DFT results

Within r2SCAN meta-GGA, InAlBP3 (Cm) is found to have an isotropic shear modulus μ (Hill approximation) of 59.63 GPa, a Hill-averaged Young's modulus of 148.3 GPa, a ν$_H$ of 0.243, a longitudinal wave velocity of the polycrystalline aggregate of 6.941 km/s, a speed of sound (shear waves, polycrystal) of 4.042 km/s and a Debye temperature from elastic constants of 503.7 K.
The (100) surface plane of TiTa$_2$Si$_2$ (P4/mbm) (6.6 Å film) was studied in optB88-vdW, where its vacuum work function equals 4.5 eV.
Within HSE06 hybrid DFT, LaIr$_2$GaGe (P4/nmm) is found to have a mean density of states in a window of roughly ±0.4 eV centred on E$_F$ of 0.461 states/eV per atom.
Within BEEF-vdW, Ru$_4$CuAl$_5$ (P4/mmm) (remark: doubtful: it includes the strain energy of another functional's geometry) is found to have an E$_{form}$ of -0.6 eV atom⁻¹.
C-site Si ($\mathrm{Si_{C}}$) in perovskite Ti$_3$AlC (1 in 8) was studied in HSE06 hybrid DFT, where its mean density of states in a window of roughly ±0.4 eV centred on E$_F$ equals 0.488 states/eV per atom.
Within DFT (PBEsol), the (11-20) surface of BaZnAl2 (R-3m) (4.3 Å film) is found to have a surface formation energy of 0.8 J m⁻².
The (110) surface plane of Sc$_2$ZrPd (P4/mmm) (9.3 Å film) was studied in HISS, where its vacuum work function equals 3.4 eV.
Within DFT (PBEsol), a neutral Sb vacancy defect ($\mathrm{Vac_{Sb}}$) (next to 4 Al) in GaAl$_4$P$_2$Sb$_3$ (Imm2) (30-atom cell) (remark: doubtful: the moment doesn't fit the electron count, so bands are partly filled on this k-mesh) is found to have a net magnetic moment of the simulation cell (spin only) of 0.891 μ_B and a largest on-site spin moment of 0.144 μ_B.
Y$_2$NiPdAs$_2$ (Pmc2$_1$) was studied in SevenNet-l3i5 (machine-learned potential), where its Debye temperature from elastic constants equals 278.1 K.
Within HSE06+D3(BJ), Pt$_5$SSe$_8$Te (P3m1) is found to have a mean density of states in a window of roughly ±0.4 eV centred on E$_F$ of 0.177 states/eV per atom.
Ta$_3$Nb$_5$ (P4/mmm) was studied in r2SCAN meta-GGA, where its cell volume per atom equals 18 Å3/atom.
Within PBEsol+DMFT, Mn$_{13}$Si$_3$ (Pm-3m) is found to have a largest screened d-shell local moment in the paramagnetic phase of 2.299 μ_B and a max. instantaneous d moment of 2.751 μ_B.
N-site Ge ($\mathrm{Ge_{N}}$) in La$_4$NS$_3$Cl$_3$ (P6$_3$mc) (1 in 4) was studied in r2SCAN meta-GGA, where its ΔE$_{sub}$ equals 6.4 eV.
The (100) surface plane of ZrTi$_2$GeO$_8$ (Cmm2) (9.7 Å film) was studied in WC (remark: doubtful: it includes the strain energy of another functional's geometry), where its surface formation energy equals 0.9 J m⁻².
Within HISS, the (100) surface plane of NbWMo$_2$ (Immm) (6.3 Å film) (remark: doubtful: it includes the strain energy of another functional's geometry) is found to have a surface formation energy of 3.9 J m⁻².
Within r2SCAN meta-GGA, Co$_3$Ni$_5$ (Pmm2) is found to have a mean density of states in a window of roughly ±0.4 eV centred on E$_F$ of 1.040 states/eV per atom, an electron spin polarization in an energy window around E$_F$ of -74.13 % and a largest on-site spin moment of 1.986 μ_B.
Within HSE06 hybrid DFT, Mn substituting for Mg (site 2 of 3) in Mg5Sb (Cmmm) (1 in 30) (remark: doubtful: it includes the strain energy of another functional's geometry) is found to have a ΔE$_{sub}$ of 0.2 eV.
ErPt (Pnma) was studied in WC, where its magnetic moment equals 1.3 μB/atom.
Within DFT (PBEsol), Hf$_8$Al (I4/mmm) is found to have a mean density of states in a window of roughly ±0.2 eV centred on E$_F$ of 0.946 states/eV per atom.
Within MACE-MPA-0+D3(BJ) (machine-learned potential), Te-site Sb ($\mathrm{Sb_{Te}}$) (site 2 of 2) in Mo$_2$SSe$_2$Te (Cm) (1 in 4) is found to have a ΔE$_{sub}$ of 0.7 eV.
Within r2SCAN meta-GGA, the (100) surface plane of CaCuSn (P4/nmm) (4.4 Å film) is found to have a mean NN distance of 2.651 Å, an extent of the slab's atomic coordinates along the surface normal of 2.465 Å and a min. internuclear distance of 2.568 Å.
Within BEEF-vdW, a neutral N vacancy (next to 3 Al) in In3Al3N4As2 (Cm) (36-atom cell) is found to have a mean density of states in a window of roughly ±0.4 eV centred on E$_F$ of 0.197 states/eV per atom.
O-site P ($\mathrm{P_{O}}$) (site 1 of 2) in LuH$_2$O$_2$Cl (Pnma) (1 in 16) was studied in r2SCAN meta-GGA (remark: doubtful: the result may have an error that comes from the set-up or the analysis), where its largest on-site spin moment equals 0.103 μ_B.
Within r²SCAN+rVV10, a two-dimensional (2D) nanosheet of Sn$_4$PtS$_3$Se$_7$ (Cm) (2 layers) is found to have a mean NN distance of 2.577 Å, a thickness between the outermost atoms of 9.339 Å and an average interlayer spacing of 6.080 Å.